compound & space group & method & remark & energy of mixing ΔE$_{mix}$ (reference states: GeO$_{2}$ and GeSe$_{2}$, both in space group P3121) [meV/atom] \\
\hline
Ge3Se2O4 & P1 & OFR2 & doubtful: the cell and its end members may not have kept one structure & 61.06 \\